DFT results

At the DFT-PBEsol level, Al4 Co1 Ir2 (R-3m) shows a density of states N(E) averaged over approximately EF ± 0.2 eV of 0.539 states/eV per atom, a shear modulus (VRH average) of 75.58 GPa, a Young's modulus (Voigt–Reuss–Hill average) of 199.3 GPa, a C11 of 305.5 GPa, a C12 of 133.6 GPa and a C13 of 124.1 GPa.
According to DFT-HSE06, Au1 Pd1 Sc1 Sn1 (F-43m) has a density of states N(E) averaged over approximately EF ± 0.2 eV of 0.285 states/eV per atom, a Fermi-surface average of vF of 7.925 10⁵ m/s, a shear modulus (VRH average) of 21.28 GPa, a Young's modulus (Voigt–Reuss–Hill average) of 60.37 GPa, a C11 of 126.8 GPa and a C12 of 121.3 GPa.